aqueous cleavage of the Si-O bond of SiF-O at a corner of the cage Si4O6, whose other corners bear H (a cluster model of SiO2) by HF with H3O⁺, with 3 extra water molecules treated explicitly, 1 mol L⁻¹ preassembled etchant, via an associative pathway; ωB97M-V/C-PCM//B3LYP-D4 (remark: this method missed its lab check); Gibbs energy barrier at 25 °C (largest rise from the reactants or any minimum reached first) 59.6 kJ/mol; log10 of the Eyring rate per bond in s⁻¹ (25 °C, 1 mol/L of preassociated etchant) 2.4
aqueous-phase Sn–O bond breaking by the OH⁻ anion in tin silicate modeled by the Sn(OH)3-OSi(OH)3 cluster, extra explicit H2O: 3, etchant: 1 mol/L, reaction type: hydrolysis; r2SCAN-D4/SMD//B3LYP-D4 (remark: this method missed its lab check; rough, as its top isn't a saddle; the metal has fewer neighbors than in many solids, so may react far more easily than its film; the metal may hold too few waters; ωB97M-V's barriers on metals are below measured ones; forms with a further bridge, which can be much lower, were left out); Gibbs energy barrier at 25 °C (largest rise from the reactants or any minimum reached first) 33.8 kJ/mol; log10 of the Eyring rate per bond in s⁻¹ (25 °C, 1 mol/L of etchant) 6.9
reaction in which peracetic acid oxidizes the Ge–Si bond of the SiGe model cluster GeF3–SiH3 in water, 3 additional explicit water molecules, 1 M etchant, stepwise oxidation, alternative to the lowest pathway found; PBE0-D3(BJ)/SMD//B3LYP-D4 (remark: this method missed its lab check; rough, as a constrained structure stands in for a saddle; ωB97M-V's barriers for Ge and SiGe are far above those from measured etch rates); Gibbs energy barrier at 25 °C (largest rise from the reactants or any minimum reached first) 53.7 kJ/mol
HF-induced Ge-H cleavage in Ge(GeH3)F2-H (Ge cluster model, aqueous), explicit solvation by 3 further H2O, 1 mol dm⁻³ etchant, by an associative mechanism; PBE0-D3(BJ)/SMD//B3LYP-D4 (remark: this method missed its lab check; ωB97M-V's barriers for Ge and SiGe are far above those from measured etch rates); Gibbs energy barrier at 25 °C (largest rise from the reactants or any minimum reached first) 109.8 kJ/mol; log10 of the Eyring rate per bond in s⁻¹ (25 °C, 1 mol/L of etchant) -6.4
aqueous cleavage of the P-O bond of PO(OH)2-OSi(OH)3 (a cluster model of phosphosilicate glass) by F⁻, explicit solvation by 3 further H2O, 1 mol dm⁻³ etchant, by an associative mechanism; PBE0-D3(BJ)/SMD//B3LYP-D4 (remark: this method missed its lab check); Gibbs energy barrier at 25 °C (largest rise from the reactants or any minimum reached first) 117.7 kJ/mol; log10 of the Eyring rate per bond in s⁻¹ (25 °C, 1 mol/L of etchant) -7.8
aqueous Si(GeH3)F2-GeH3 + HF2⁻ reaction (Si–Ge cleavage, SiGe cluster model), explicit solvation by 3 further H2O, 1 mol dm⁻³ etchant, by an associative mechanism; ωB97M-V/C-PCM//B3LYP-D4 (remark: this method missed its lab check; B3LYP-D4 and ωB97M-V disagree, so the saddle may be misplaced; ωB97M-V's barriers for Ge and SiGe are far above those from measured etch rates); Gibbs energy barrier at 25 °C (largest rise from the reactants or any minimum reached first) 41.4 kJ/mol; log10 of the Eyring rate per bond in s⁻¹ (25 °C, 1 mol/L of etchant) 5.5
Ge-O bond breaking by acid hydrolysis (H3O⁺, aqueous) in the GeCl3-OGeH3 cluster model of GeO2, explicit solvation by 3 further H2O, 1 mol dm⁻³ etchant, by an associative mechanism; ωB97M-V/C-PCM//B3LYP-D4 (remark: this method missed its lab check); Gibbs energy barrier at 25 °C (largest rise from the reactants or any minimum reached first) 79.1 kJ/mol; log10 of the Eyring rate per bond in s⁻¹ (25 °C, 1 mol/L of etchant) -1.1
aqueous cleavage of the Ga-O bond of Ga(OH)2(H2O)-OIn(OH)2(H2O) (a cluster model of an oxide of In, Ga, Zn or Sn, such as IGZO or ITO) by HF2⁻, 3 additional explicit water molecules, 1 M etchant, pathway in which the metal first binds the incoming group; PBE0-D3(BJ)/SMD//B3LYP-D4 (remark: this method missed its lab check; rough, as its top isn't a saddle; the metal has fewer neighbors than in many solids, so may react far more easily than its film; the metal may hold too few waters; ωB97M-V's barriers on metals are below measured ones; forms with a further bridge, which can be much lower, were left out); Gibbs energy barrier at 25 °C (largest rise from the reactants or any minimum reached first) 17.0 kJ/mol; log10 of the Eyring rate per bond in s⁻¹ (25 °C, 1 mol/L of etchant) 9.8
water attack on GeH3-H with Ge–H bond rupture in aqueous media, pure water, 3 explicit water molecules added, direct reaction, no adduct formed; ωB97M-V/SMD//B3LYP-D4 (remark: this method missed its lab check; ωB97M-V's barriers for Ge and SiGe are far above those from measured etch rates); Gibbs energy barrier at 25 °C (largest rise from the reactants or any minimum reached first) 187.8 kJ/mol; log10 of the Eyring rate per bond in s⁻¹ (25 °C, in pure water) -20.1
Si-O bond breaking by HF(aq) plus H3O⁺(aq) in SiO2 modeled as a Si(OSiH3)(OH)2-OSiH3 cluster, associative mechanism, not the lowest pathway located, 3 additional explicit waters, preformed etchant complex at 1 mol/L; r2SCAN-D4/SMD//B3LYP-D4 (remark: this method missed its lab check); Gibbs energy barrier at 25 °C (largest rise from the reactants or any minimum reached first) 66.1 kJ/mol
the aqueous cleavage of the Si-N bond of Si(NH2)2(OH)-NHSiH3 (a cluster model of silicon nitride) by HF, 3 further explicit waters, etchant at 1 mol/L, associative path; ωB97M-V/C-PCM//B3LYP-D4 (remark: this method missed its lab check; probably overstates the barrier, as another protonated group would leave first; ωB97M-V's Si-N barriers are far below those from measured etch rates); Gibbs energy barrier at 25 °C (largest rise from the reactants or any minimum reached first) 63.7 kJ/mol; log10 of the Eyring rate per bond in s⁻¹ (25 °C, 1 mol/L of etchant) 1.6
Si–Si bond-breaking reaction of F⁻ with SiH(GeH3)2-SiH3, a cluster model for SiGe, in water, explicit solvation by 3 further H2O, 1 mol dm⁻³ etchant, by an associative mechanism; PBE0-D3(BJ)/SMD//B3LYP-D4 (remark: this method missed its lab check); Gibbs energy barrier at 25 °C (largest rise from the reactants or any minimum reached first) 122.5 kJ/mol; log10 of the Eyring rate per bond in s⁻¹ (25 °C, 1 mol/L of etchant) -8.7